CaCu3V4O12 (space group R-3)
functional: r2SCAN+U
elastic stiffness C11: 374 GPa
elastic stiffness C12: 143 GPa
elastic stiffness C13: 153 GPa
elastic stiffness C33: 388 GPa
elastic stiffness C44: 130 GPa
elastic stiffness C14: -17.7 GPa

Rb4BeO3 (space group P-1)
functional: DFT (r2SCAN)
elastic stiffness C44: 13.6 GPa
elastic stiffness C55: 9.2 GPa
elastic stiffness C66: 16.2 GPa
elastic stiffness C14: -4.4 GPa
elastic stiffness C15: -1.9 GPa
elastic stiffness C16: -1.1 GPa

Fe6Ga2B (space group P-62m)
functional: DFT (r2SCAN)
elastic stiffness C11: 253 GPa
elastic stiffness C12: 118 GPa
elastic stiffness C13: 118 GPa
elastic stiffness C33: 233 GPa
elastic stiffness C44: 103 GPa

Sr2AlSn3 (space group Cm, No. 8)
functional: DFT (r2SCAN)
elastic stiffness C46: -8.1 GPa

La5Ni4 (space group C2/m)
functional: DFT (r2SCAN)
elastic stiffness C46: 1.6 GPa

Y2MnScS6 (space group P2_1/c, No. 14)
functional: DFT (r2SCAN)
elastic stiffness C11: 117 GPa
elastic stiffness C12: 57.2 GPa
elastic stiffness C13: 49.6 GPa
elastic stiffness C22: 155 GPa
elastic stiffness C23: 59.8 GPa
elastic stiffness C33: 126 GPa

Ba3Zn4Al2 (space group C2/m)
functional: DFT (r2SCAN)
elastic stiffness C44: 22.8 GPa
elastic stiffness C55: 11.9 GPa
elastic stiffness C66: 11.7 GPa
elastic stiffness C15: -5.3 GPa
elastic stiffness C25: 4.6 GPa
elastic stiffness C35: -0.6 GPa

ScHf2NiIr2Al3 (space group Amm2, No. 38)
functional: DFT (r2SCAN)
elastic stiffness C44: 70.3 GPa
elastic stiffness C55: 112 GPa
elastic stiffness C66: 102 GPa